Simulation summary

Ni2S3 (R-3m), at 4.5 GPa by PBEsol+DMFT -> largest lasting moment of a d shell in the paramagnet 0.049 μB, largest instantaneous moment of a d shell 1.105 μB, mass enhancement of the quasiparticles 1.177
MnAgF6 (R-3) by DFT-HSE06 -> largest spin moment on one atom 2.893 μB
PtCu (No. 5), -1.2% (100) biaxial strain by DFT-PBEsol (remark: doubtful: the k-mesh, or the interpolation on it, may be too coarse) -> density of states within about 0.2 eV of the Fermi level 0.673 states/eV per atom
CuCN (copper cyanide) (No. 183), -1.2% (11-20) biaxial strain by rev-vdW-DF2 -> calculated smallest direct gap 1.555 eV
Zr2VMnGe2 (No. 115) by DFT (LDA) -> density of states within about 0.2 eV of the Fermi level 0.594 states/eV per atom, spin polarisation near the Fermi level 18.57 %, shear modulus (Hill average) 67.52 GPa, Young's modulus (Hill average) 178.4 GPa, elastic constant C11 217.8 GPa, elastic constant C12 171.4 GPa
BeMg2Se2Te (No. 156) by DFT-PBEsol -> lowest optical phonon at the zone centre (negative if imaginary) 40.43 cm⁻¹, mean electronic relative permittivity 5.566, long-wavelength refractive index (mean over directions) 2.359, birefringence (extraordinary less ordinary index) -0.034
B20 chromium monogermanide by DFT-PBEsol -> lattice constant a 4.700 Å, density 7.971 g/cm³, mean distance to the nearest neighbour 2.379 Å, shortest distance from Ge to its first shell of neighbours 2.379 Å, longest distance from Ge to its first shell of neighbours 2.905 Å; vs measured: a = 4.789 Å (FeSi type (B20))
Pt2NiAgAl6 (No. 156) by EAM (force field) -> lowest optical phonon at the zone centre (negative if imaginary) 15.87 cm⁻¹
As2S3 (diarsenic trisulfide) (No. 11), lattice fixed to that of Sb2S3 by rev-vdW-DF2 (remark: doubtful) -> onset of strong absorption (10 per μm) 1.126 eV
Ba3SrTaNbO9 (No. 156), +2% (0001) biaxial strain by DFT-r2SCAN -> volume 15.9 Å³/atom
Zr2Nb2Ge3 (No. 12), +0.75% (001) biaxial strain by SevenNet-0 (machine-learned potential) -> energy relative to the unstrained cell 0.959 meV/atom, mean in-plane stress, positive in tension 1.119 GPa
Cr3IrN (No. 221) by vdW-DF-C09 -> net moment 0.00 μB/atom
delafossite YCuO2 (No. 166), +1.2% (10-10) biaxial strain by DFT-r2SCAN -> energy relative to the unstrained cell 3.341 meV/atom, mean in-plane stress, positive in tension 3.035 GPa
Ag3TlHfS4 (No. 215) by DFT-HSE06 -> calculated band gap 2.93 eV
Fe12NiPd3 (No. 221) by DFT-HSE06 -> calculated band gap 0.00 eV
BaNiGa2 (No. 63) by DFT-HSE06 -> calculated band gap 0.00 eV
C15 HfCo2 (Fd-3m) by PBEsol+DMFT -> calculated band gap 0.00 eV
Cd2Zn3Se3Te2 (No. 160), at a pressure of 0.5 GPa by DFT-PBEsol -> volume 26.6 Å³/atom
CaMnRuGe2 (I-4m2), spins up-up-down by TM -> density of states within about 0.4 eV of the Fermi level 0.601 states/eV per atom, spin polarisation near the Fermi level -4.36 %, largest spin moment on one atom 2.806 μB, energy relative to the parallel start 136.0 meV per Mn atom
ordered Sn0.5Ge3.5C (No. 119), uniaxial strain ∥ [100]: +0.75% by GFN1-xTB (tight binding) -> calculated band gap 0.00 eV
Ba4CoAu (No. 12) by DFT-HSE06 (remark: without LO-TO splitting) -> top optical phonon 103 cm-1
HgCd2SnS4 (No. 65) by DFT-HSE06 -> calculated band gap 0.00 eV
ZnAl2O4 (zinc aluminate) (No. 63) by DFT-PBEsol -> transverse speed of sound in a polycrystal 3.891 km/s, elastic Debye temperature 632.8 K
Ba4Al6O12S (No. 217) by WC -> calculated smallest direct gap 3.143 eV